r²SCAN+rVV10 run on Sr₂Sb₂S₅ (Ima2) finished: volume = 27.6 Å³/atom
DFT-r2SCAN run on BaCu₂Ag (R-3m) finished: reflectance (450 nm) = 51 %, reflectance (550 nm) = 49 %, reflectance (633 nm) = 58 %, reflectance (650 nm) = 58 %
DFT-r2SCAN run on LaFe₂P₂ (I4/mmm) (remark: With all its spins parallel, the crystal lies 107 meV per spin above this order in r2SCAN, which is far less than in the model. So its spins don't follow the model, and none of these values can be relied on) finished: mean spins with what they induce (Fe) = 2.36 μB
DFT-r2SCAN run on YRh6Sb4 (P-6m2) finished: plasma frequency = 2.39 eV, rms Fermi velocity = 2.82 ×10⁵ m/s, resistivity times mean free path = 27.3 ×10⁻¹⁶ Ω m², lowest plasma frequency = 2.20 eV, highest plasma frequency = 2.73 eV, resistivity times mean free path along best axis = 22.6 ×10⁻¹⁶ Ω m²
DFT-r2SCAN run on YRuGe2 (Immm) finished: resistivity times mean free path along worst axis = 35.5 ×10⁻¹⁶ Ω m²
r²SCAN shifted to the HSE06 gap run on Cs₂IrAgH₆ (P-3m1) finished: onset of direct absorption at 1 per μm = 4.55 eV, computed onset above band gap = 0.26 eV, onset of direct absorption at 10 per μm = 4.72 eV, direct absorption at 589 nm = 0.00 per μm, efficiency of an ideal solar cell 0.5 μm thick by direct absorption = 0.0 %
DFT-r2SCAN run on Ca₄Zn₃Ge (R-3m) finished: states at the Fermi level = 0.65 per eV per atom
DFT-r2SCAN run on ZrPtSi3 (P2/m) finished: formation energy = -0.67 eV/atom